Calculated properties

1. B2NP [P-6m2]: rev-vdW-DF2 calculated E_gap 0.5 eV
2. L10 MnPd [P4/mmm]: GGA-PBE (remark: not the ground state) direction-averaged ρλ 10.90 10⁻¹⁶ Ω m², resistivity–mean free path product in the basal plane 14.15 10⁻¹⁶ Ω m², ρ × λ parallel to the c axis 7.471 10⁻¹⁶ Ω m²